DFT results

r2SCAN gives the (1 0 0) surface of Zn4Cu2Mg in #139 (thickness t = 9.5 Å) a surface energy of 1.26 J/m2. vdW-DF3-opt1 gives the (0 0 1) surface of RhRuTe4 in #14 (thickness t = 12.8 Å) (remark: doubtful: it includes the strain energy of another functional's geometry) a surface energy of 0.87 J/m2. r2SCAN predicts that the (0 1 0) surface of Hf4CN in #65 (thickness t = 11.3 Å) has a surface energy of 2.35 J/m2. r2SCAN gives the (11-20) surface of Sn2NiAuPd in #156 (thickness t = 4.4 Å) a surface energy of 0.86 J/m2. HSE06 gives the (11-20) surface of InNbTaC in #187 (thickness t = 7.9 Å) (remark: doubtful: it includes the strain energy of another functional's geometry) a surface energy of 2.45 J/m2. MACE-MPA-0 (machine-learned potential) gives the (1 1 0) surface of GaCoTaLi in #216 (thickness t = 4.1 Å) a surface energy of 1.68 J/m2. MACE-MPA-0 (machine-learned potential) predicts that the (0 0 1) surface of GaScO3 in #15 (thickness t = 10.6 Å) has a surface energy of 1.23 J/m2. PET-OMAD-S (machine-learned potential) gives the (11-20) surface of K5RbAs2 in #156 (thickness t = 14.4 Å) a surface energy of 0.23 J/m2. HSE06 predicts that the (1 0 0) surface of InTi3N in #12 (thickness t = 17.7 Å) (remark: doubtful: it includes the strain energy of another functional's geometry) has a surface energy of 1.71 J/m2. HISS gives the (11-20) surface of HgZn3S4 in P3m1 (5.8 Å film) (remark: doubtful: it includes the strain energy of another functional's geometry) a surface energy of 0.42 J/m2. PET-OMat-S (machine-learned potential) gives the (11-20) surface of Al2B2P3Sb in #160 (thickness t = 9.1 Å) a surface energy of 0.74 J/m2. MEAM (force field) predicts that the (0 1 0) surface of Ni5Fe in #65 (thickness t = 20.8 Å) has a surface energy of 1.96 J/m2. r2SCAN predicts that the (1 0 1) surface of AlAg2 in #129 (thickness t = 11.1 Å) has a surface energy of 0.99 J/m2. r2SCAN gives the (1 1 0) surface of SnPd2Mn in #225 (thickness t = 8.9 Å) a surface energy of 1.09 J/m2. PBEsol predicts that the (11-20) surface of NiLaGe in #194 (thickness t = 6.2 Å) has a surface energy of 1.43 J/m2. SG4 predicts that the (10-10) surface of Pt3SeTe5 in #157 (thickness t = 18.1 Å) (remark: doubtful: it includes the strain energy of another functional's geometry) has a surface energy of 0.88 J/m2.